Calculated properties

formula; symmetry; system; functional; remark; result
gaseous WO(NH2)2F2; -; -; ωB97X-D3(BJ); -; dipole moment 3.12 D
reaction Co(tmeda)Cl2* → Co(CH3N(CH2)CH2CH2N(CH3)CH3)Cl2* + H* on Si-terminated CoSi2(111) precovered with 8.1 H per nm²; -; 1.49 nm² cell, tmeda: tetramethylethylenediamine; RPBE//rev-vdW-DF2; "the layer has a lower arrangement that the search missed; the barrier may be far too high, as the path may not begin at the reactant's lowest pose; the clean surface was searched harder than the layer; the clean surface's value is doubtful"; transition-state energy relative to that on the clean surface, both referenced to the gas phase 1.15 eV
Si₀.₅Ge₀.₅(100)-(2×1):Cl (one Cl per dimer atom); -; etch step Cl2(g) → Cl (held as an anion, near the surface but with no covalent bond to it) + Cl (on the site's neighbour Ge and the site's own Si), with the surface's Ge-Si (the named bond) parted (the first reaction of Cl2 near the Si-Ge dimer bond of (*Ge)2(*GeCl)SiCl), near the site: one Ge that starts bonded to Cl at 2.16, Si at 2.40, Si at 2.41 and Si at 2.46 Å, 1.22 nm² cell; HSE06-D3(BJ)//r2SCAN+rVV10 with a ωB97M-V cluster correction; "not checked against measurements; one random arrangement of the alloy"; "adsorption energy of the pre-reaction complex (negative if exothermic) -0.17 eV; relative energy of the product (separated reactants = 0) 0.26 eV"
gaseous Co(CO)2(NCMe); -; name: (acetonitrile)dicarbonylcobalt; ωB97M-V//ωB97X-D3(BJ); not checked against measurements; first adiabatic ionization energy (cation relaxes to a rearranged structure) 5.69 eV
iridium; Fm3̄m, No. 225; (111) cleavage with Ca replacing Ir atoms at the fracture plane, Ca areal density 3.91 nm⁻², i.e. 1 per 4 in-plane primitive cells, uncharged cell, interlayer spacing 2.22 Å at the cut; RPBE on rescaled r2SCAN geometries; the same calculation in r2SCAN missed its lab check; "change in relaxed ideal work of fracture per Ca atom (energy at the new surface minus that in the bulk, negative if embrittling) -2.05 eV; relative shift of the relaxed separation work from the pure-crystal value -30.2 %"
H_i in the interfacial region of HfO₂ on Ge(001); -; 0.2 Å into the Ge from interface 1, the upper (001) face of Ge against HfO2, bonded to 1 O at charge +1, bonded to 1 O at charge -1; HSE06 hybrid DFT; "one site in one model; one charge is only metastable; its rebonding leaves an atom further out short of a bond; the H stays a proton, with its electrons on the stack's own atoms; this method missed its lab check"; "0/-1 CTL with respect to the VBM of Ge -0.92 eV; E_CBM(Ge) − ε(0/-1) 1.59 eV; Et − Ev (0/-1), a-HfO₂ 0.97 eV; trap level (0/-1) below EC of a-HfO₂ 4.59 eV"
amorphous InGaZnO_x (In/Ga/Zn molar ratio 2/3/1); -; O atom (bonded to 2 In and 2 Ga at 1.94 to 2.37 Å), defect-free, melt-quenched sample 8; r2SCAN with semicore states; "such values missed their lab check; a learned potential made the glass"; ¹⁷O quadrupole coupling C_Q (eQV_zz/h) 1.77 MHz
2H-WSe2; P63/mmc; Nb on W's site next to interstitial H, 2H polytype, at the measured lattice, charge 0, atom: Se with 2 W at 2.53 Å and 1 Nb at 2.55 Å, 2.6 Å from the defect; r2SCAN meta-GGA; -; "ground-state q_Bader(Se) -0.60 e; defect-induced change in the Bader charge on selenium -0.06 e"
amorphous InGaZnO_x (In/Ga/Zn molar ratio 2/1/2); -; "O atom (neighbours Ga at 1.91 Å (which has 4 O), Zn at 2.02 Å (4 O), Zn at 2.15 Å (4 O), In at 2.18 Å (5 O); 2.38 Å from the defect) at an O vacancy (charge +2; the missing O was bonded to 1 In, 1 Ga and 2 Zn; nearest metals Ga at 2.1 Å, Zn at 2.4 Å, In at 2.6 Å, Zn at 2.8 Å and In at 3.1 Å)"; LAK ΔSCF on r2SCAN geometries; "not checked against measurements; a learned potential made the glass; includes a lasting rearrangement of the glass; without the cell's charged background, about 0.2 eV higher per unit of positive charge"; O 1s XPS binding energy shift vs. the mean over O atoms in the defect-free film 1.10 eV
β-Si₃N₄(0001) with surface densities of 6.0 nm⁻² for NH₂ and 6.0 nm⁻² for NH; -; band of the symmetric N-H stretch of weakly hydrogen-bonded NH2 bonded to Si (2 modes per cell) at the reacting site after the step N-H* + HfI4 → N-HfI3* + HI, 1.5 nm² per periodic cell; r2SCAN+rVV10; "such values missed their lab check in r2SCAN+rVV10; the product may have lower forms; rough for a hydrogen-bonded group"; band position with Morse anharmonic correction 3286 1/cm
regular Si-Si bond with added H and Cl near the interface of Si4O5N2 on Si(001); -; d_int = 1.0 Å (in Si, from interface #1); HISS; "one site in one model; the defect moves or rebonds away from this site; not checked against measurements"; "ΔE of passivation with H₂ and Cl₂ molecular references at EF = E_midgap(Si), negative = exothermic -1.27 eV; passivation reaction energy (negative if exothermic) from HCl (Fermi level at mid-gap of Si) -0.26 eV"
monoclinic HfO2; P21/c; Os on Hf's site, charge +3, spin 1/2, about C1 symmetry, nucleus: O with 1 Os at 1.84 Å and 2 Hf at 2.31 Å, 1.84 Å from the atom with the most spin; r2SCAN on HSE06 geometries; in a test radical the isotropic part was over 25% off the all-electron value; "a_iso(¹⁷O) -11.0 MHz; ¹⁷O anisotropic HFCC A_aniso (A∥ = A_iso + 2A_aniso) -16.7 MHz"
cluster of 3 Nb atoms on graphene; -; lowest-energy structure found, unreacted with the surface; GGA-PBEsol; "the same calculation in r2SCAN+rVV10 missed its lab check; the program warned about an electronic state"; Eb/n relative to isolated gas-phase atoms (positive = bound) 4.48 eV
missing sulfur atom with 2 added fluorine atoms near the monolayer-MoS₂/amorphous-Al₂O₃ interface; -; distance to interface 1 = 1.5 Å, in 1L-MoS₂; HSE06+D3(BJ); "one site in one model; includes a wider rearrangement of the stack; an unsure charge correction; its depth differs with its charge; this method missed its lab check"; energy separation from the monolayer MoS₂ VBM up to the (-1/-2) transition level 2.07 eV
O_i near the Al₂O₃/Al₀.₂₅Ga₀.₇₅N(0001) interface; -; 0.9 Å into the amorphous Al2O3 from interface 1, the Ga face, (0001), of Al0.25Ga0.75N against Al2O3, bonded to 3 Al at charge +1, bonded to 3 Al at charge -2; HSE06 hybrid DFT; "one site in one model; the defect moves or rebonds away from this site; its depth differs with its charge; this method missed its lab check"; effective U for charge state 0 1.63 eV
amorphous In-Ga-Zn oxide (In:Ga:Zn = 2:1:1); -; "Ga atom (bonded to 4 O; 3.57 Å from the defect) at an O vacancy (charge +2; the missing O was bonded to 3 In and 1 Zn; nearest metals In at 2.2 Å, In at 2.4 Å, In at 2.4 Å, Zn at 2.9 Å and Ga at 3.5 Å)"; r2SCAN meta-GGA; "not checked against measurements; a learned potential made the glass; includes a lasting rearrangement of the glass; without the cell's charged background, about 0.2 eV higher per unit of positive charge; with the core hole its sign may differ"; "Ga 1s BE shift (initial state only) vs. mean Ga BE of the defect-free film -0.14 eV; initial-state Ga 1s core-level binding energy shift relative to the same atom in the defect-free structure 0.14 eV"
hydroxylated m-ZrO₂(001) with 7.5 bridging OH groups per nm²; -; reaction O-H* + AlEt3 → O-AlEt2* + C2H6 (first ligand exchange), in-plane supercell area 1.07 nm²; RPBE//r2SCAN+rVV10; "r2SCAN+rVV10 missed its lab check on barriers; the path ends above the lowest product, and the step's own rise may be far lower"; energetic span δE, max(Ej − Ei) with state j after state i, desorption included 0.35 eV
O-vacancy defect close to the HfO₂-on-InP(001) interface (InP termination: In); -; 3.3 Å into the amorphous HfO2 from interface 1, the upper cation-terminated (001) face of InP against HfO2, at a site bonded to 4 Hf; HSE06 hybrid DFT; one site in one model; "total spin magnetic moment (q = +2) 0.00 Bohr magnetons; minimum hafnium–hafnium separation across the vacancy in the +2 charge state 3.19 Å"
gaseous GaMe2(CH2tBu); -; name: dimethyl(neopentyl)gallium; binary-encounter-Bethe (BEB) theory on G0W0 levels//ωB97X-D3(BJ); not checked against measurements; "total electron-impact ionization cross section at 10 eV 0.147 Å²; total electron-impact ionization cross section at 12 eV 0.817 Å²; total electron-impact ionization cross section at 15 eV 3.32 Å²; total electron-impact ionization cross section at 20 eV 9.11 Å²; total electron-impact ionization cross section at 30 eV 17.2 Å²; total electron-impact ionization cross section at 50 eV 23.6 Å²"
the aqueous cleavage of the Ge-Ge bond of Ge(OH)3-GeH3 (a cluster model of germanium) by HF with H3O⁺; -; 3 further explicit waters, etchant at 1 mol/L, its parts already together, associative path; LC-ωPBE-D3(BJ)/SMD//B3LYP-D4; "this method missed its lab check; the change with temperature is unreliable; ωB97M-V's barriers for Ge and SiGe are far above those from measured etch rates"; log10 of the Eyring rate constant per bond (s⁻¹) at 80 °C and 1 M preassociated etchant -17.8
bare ZrN(100) following bromine adsorption, 7.2 × 10¹⁴ cm⁻² Br added; -; reaction 1/2 Br2(g) → Br(surface), 0.84 nm² slab cell; rev-vdW-DF2//r2SCAN+rVV10; not checked against measurements; "ΔEr averaged over coverage from 0 to this value -2.37 eV; interval-averaged reaction energy (coverage from 4.8/nm² to the current coverage) -1.92 eV"
hydroxylated α-Al₂O₃(0001) surface with 15.3 bridging OH groups per nm²; -; "O atom (in C4H10AlO; bonded to C and Al; accepting an H bond from O) of the adsorbed product of the step O-H* + AlMe2(OiPr) → O-AlMe(OiPr)* + CH4, areal coverage of 0.73 per square nanometer"; PBEsol ΔSCF on r2SCAN+rVV10 geometries; "not checked against measurements; the product may have lower forms"; O 1s BE shift (ref. O bound to C and Al in DMAI vapor) -2.12 eV
diffusion of the interstitial F along the coincidence interface of Si-terminated NiSi2(111) with Ti-terminated TiN(111); -; 7:12 supercell match, relative rotation 10.9°, with the strain (-2.8% and -2.8%) applied to TiN; GGA-PBEsol; "the same calculation in r2SCAN missed its lab check; an idealized interface"; point-defect segregation energy from bulk NiSi₂ (negative if exothermic) -2.09 eV
rupture of the Si–N linkage upon HF₂⁻ attack on Si(OH)₃–NHSiH₃ (a molecular model of silicon nitride) in aqueous media; -; etchant at 1 mol/L, no additional explicit waters, associative path; r2SCAN-D4/SMD//B3LYP-D4; "this method missed its lab check; with so few waters the barrier may be far off; ωB97M-V's Si-N barriers are far below those from measured etch rates"; "free energy of activation ΔG_act (25 °C, max. rise from reactants or any prior minimum) 41.3 kJ mol⁻¹; log₁₀(k_TST/s⁻¹) per bond (25 °C, [etchant] = 1 M) 5.6"
amorphous indium gallium oxide with an atomic In:Ga ratio of 3:1; -; O atom (bonded to 4 In at 2.14 to 2.35 Å), defect-free, melt-quenched sample 5; r2SCAN with semicore states; "such values missed their lab check; a learned potential made the glass"; ¹⁷O quadrupole coupling C_Q (eQV_zz/h) 2.11 MHz
gallium arsenide; -; pair made of an O-on-As substitution and a Si-on-Ga substitution, charge 0, Cs symmetry, local vibrational mode: the 3rd highest of 4; PBEsol at r2SCAN's lattice; -; ω_harm (64-site cell, 1 k-point) 353 1/cm
TiC; Fm-3m; dissolved Sb, rich limits set by the pure elements or spontaneous vacancies, ignoring other compounds; PBEsol on r2SCAN geometries; "the same calculation in r2SCAN missed its lab check; this route is in doubt"; "equilibrium activation energy Q for diffusion via Ti vacancies in the Ti-rich limit, measured from its lowest-energy site 8.32 eV; Q (V_Ti mechanism, equilibrium, C-rich, from the most stable site) 7.51 eV"
thermal-mode ALD Rh on Rh(111) (precursor: Rh(CH₂CHCH₂)₃, co-reactant: H₂); -; doses: 10 Pa for 2 s then 100 Pa for 10 s, with 5 s purges; a mean-field microkinetic model on rev-vdW-DF2 (worse than guessing on published processes); "this model missed its lab check; the precursor already loosens a ligand as it lands; the model has no sink for the precursor's carbon, so any that stays limits growth; self-limited growth"; "net growth per cycle (GPC) of Rh at 300 °C 1.0 atoms/nm²; net growth per cycle (GPC) of Rh at 400 °C 0.65 atoms/nm²"
oxygen vacancy (V_O) close to the interface between amorphous La₂O₃ and amorphous SiO₂; -; 1.2 Å into the amorphous SiO2 from interface 1, total charge 0, reaction: Si-Si + H2O → Si-OH + H-Si; RPBE; "one path at one site in one model; a route with other bond changes is lower; the reactants have a lower arrangement; not checked against measurements"; activation barrier in the forward direction 1.70 eV
amorphous In-Ga-Zn oxide (In:Ga:Zn = 1:3:2); -; "O atom (bonded to 1 In and 2 Ga; 3.26 Å from the defect) at an O vacancy holding one H (charge +1; as H on metal; the missing O was bonded to 3 Ga; nearest metals Ga at 1.8 Å, Ga at 1.8 Å, Ga at 3.3 Å, Ga at 3.4 Å and Ga at 3.4 Å)"; HSE06 on r2SCAN geometries; "such values missed their lab check; a learned potential made the glass"; ¹⁷O quadrupole coupling C_Q (eQV_zz/h) 5.75 MHz
reaction Hf(NH3)Cp2Cl2* → Hf(HCl)(NH2)Cp2Cl* on Hf/N-terminated HfN(100); -; -; harmonic transition-state theory on RPBE//rev-vdW-DF2; "an adsorbate's ring lies on the surface, and has nearly left its metal; the barrier may be far too high, as the path may not begin at the reactant's lowest pose; only an estimate, as no saddle converged"; base-10 logarithm of the reverse reaction rate constant in s⁻¹ at 300 °C -2.3
4H-silicon carbide; -; pair made of an Al-on-Si substitution and a Mg-on-Si substitution, 4H polytype, charge 0, spin 3/2, on the hexagonal site of Si and the quasi-cubic site of Si, about Cs symmetry, nucleus: Mg with 4 C at 2.10 to 2.13 Å, part of the defect, 2.1 Å from the atom with the most spin; HSE06 hybrid DFT; -; "²⁵Mg nuclear quadrupole coupling constant 2.05 MHz; ηQ 0.50; Voronoi atomic spin population ρ 0.159 electrons; site-projected net spin of s character (PAW sphere) -0.011 electrons; p-orbital spin population in the atom's PAW sphere 0.060 electrons; Nd↑ − Nd↓ in the atom's PAW sphere 0.021 electrons"